First-principles data

Calculations on Pt$_{4}$Cu$_{7}$Au (P-3m1, #164) with r2SCAN meta-GGA yield a shortest Cu–Cu distance of 2.49 Å, a distance between the nearest platinum and copper atoms of 2.64 Å and a shortest Au–Au distance of 2.72 Å. With r2SCAN+U, we obtain for LiCrV(PO$_{4}$)$_{2}$F$_{2}$ (P1, #1) a distance between the nearest phosphorus and oxygen atoms of 1.51 Å, a distance between the nearest vanadium and oxygen atoms of 1.77 Å, a distance between the nearest vanadium and fluorine atoms of 1.89 Å, a distance between the nearest lithium and fluorine atoms of 1.91 Å and a distance between the nearest chromium and fluorine atoms of 1.92 Å. With r2SCAN+U+rVV10, we obtain for KCaMnCl$_{6}$ (C2/c, #15) a distance between the nearest manganese and chlorine atoms of 2.32 Å, a distance between the nearest calcium and chlorine atoms of 2.64 Å and a distance between the nearest potassium and chlorine atoms of 3.03 Å. Calculations on C$_{9}$H$_{12}$N$_{4}$O$_{3}$ (P-1, #2) with r2SCAN+rVV10 yield a distance between the nearest hydrogen and oxygen atoms of 0.99 Å, a distance between the nearest hydrogen and nitrogen atoms of 1.04 Å, a distance between the nearest carbon and hydrogen atoms of 1.07 Å, a distance between the nearest carbon and oxygen atoms of 1.25 Å and a distance between the nearest carbon and nitrogen atoms of 1.33 Å. With r2SCAN meta-GGA, we obtain for Zr4NiPd (Cmmm) a distance between the nearest zirconium and nickel atoms of 2.85 Å and a distance between the nearest zirconium and palladium atoms of 2.85 Å. Calculations on As4 K2 Na2 Rb1 (C2/m) with r2SCAN+rVV10 yield a shortest As–As distance of 2.43 Å, a distance between the nearest sodium and arsenic atoms of 2.98 Å, a distance between the nearest potassium and arsenic atoms of 3.36 Å and a distance between the nearest rubidium and arsenic atoms of 3.67 Å. Calculations on Al$_{2}$O$_{3}$ (aluminum(III) oxide) (R-3, #148) with r2SCAN meta-GGA yield a distance between the nearest aluminum and oxygen atoms of 1.83 Å. Calculations on C7H13NO2 (P-1) with r2SCAN+rVV10 yield a distance between the nearest hydrogen and nitrogen atoms of 1.04 Å, a distance between the nearest carbon and hydrogen atoms of 1.09 Å and a distance between the nearest carbon and oxygen atoms of 1.26 Å. Calculations on Mn2Rh2O7 (Fd-3m) with r2SCAN+U yield a distance between the nearest rhodium and oxygen atoms of 1.94 Å and a distance between the nearest manganese and oxygen atoms of 2.11 Å. Calculations on La$_{2}$Mg$_{16}$Al (R3m, #160) with r2SCAN meta-GGA yield a distance between the nearest magnesium and aluminum atoms of 2.92 Å, a shortest Mg–Mg distance of 2.95 Å, a distance between the nearest lanthanum and aluminum atoms of 3.38 Å and a distance between the nearest lanthanum and magnesium atoms of 3.62 Å. Calculations on MgTa$_{2}$Ir$_{3}$Sb$_{3}$ (Cc, #9) with r2SCAN meta-GGA yield a distance between the nearest tantalum and iridium atoms of 2.58 Å, a distance between the nearest iridium and antimony atoms of 2.64 Å and a distance between the nearest magnesium and iridium atoms of 2.77 Å. With r2SCAN+rVV10, we obtain for Cs$_{2}$TlSbO$_{4}$ (I-4, #82) a distance between the nearest antimony and oxygen atoms of 1.89 Å, a distance between the nearest thallium and oxygen atoms of 2.61 Å and a distance between the nearest cesium and oxygen atoms of 2.90 Å. Calculations on Br4 I1 Li1 U1 (C2/m) with r2SCAN+U yield a distance between the nearest lithium and bromine atoms of 2.51 Å, a distance between the nearest uranium and bromine atoms of 2.75 Å and a distance between the nearest uranium and iodine atoms of 3.11 Å. Calculations on SrSn$_{3}$Te$_{4}$ (P4/mmm, #123) with r2SCAN+rVV10 yield a distance between the nearest tin and tellurium atoms of 3.14 Å and a distance between the nearest strontium and tellurium atoms of 3.21 Å. With r2SCAN meta-GGA, we obtain for Y$_{2}$RhGe (P2$_{1}$/m, #11) a distance between the nearest rhodium and germanium atoms of 2.67 Å and a distance between the nearest yttrium and rhodium atoms of 2.89 Å. Calculations on GdBiBr6 (C2) with r2SCAN+rVV10 yield a distance between the nearest gadolinium and bromine atoms of 2.83 Å and a distance between the nearest bismuth and bromine atoms of 2.87 Å.